Computed values

B atom inserted into amorphous Ru$_{70}$Ta$_{30}$, initially placed in the largest voids and relaxed, averaged over sites; DFT (r2SCAN) (remark: this method missed its lab check; a learned potential made the glass; single hops understate the barrier to diffusion); lowest single-hop migration barrier: 1.08 eV